CoPtNi3 in R3m, (11-20) surface, 6.4 Å film by PBEsol => mean distance to the nearest neighbour 2.378 Å, distance between the film's outermost nuclei 5.388 Å, shortest distance between two atoms 2.291 Å
rhombohedral SrCaSSe in R3m, No. 160, neutral vacant Ca site, 28-atom host supercell by r2SCAN (remark: doubtful: the moment doesn't fit the electron count, so bands are partly filled on this k-mesh) => net spin moment of the cell 1.791 μB, largest spin moment on one atom 0.316 μB
YNiAl5 in P4/mmm by MS-PBEl => energy of formation -0.45 eV/atom
(001)-oriented orthorhombic Pd2Ge3 surface in Pnma, No. 62, 6.3 Å thick film by r2SCAN+SOC (remark: doubtful: it includes the strain energy of another functional's geometry) => surface energy 1.02 J/m2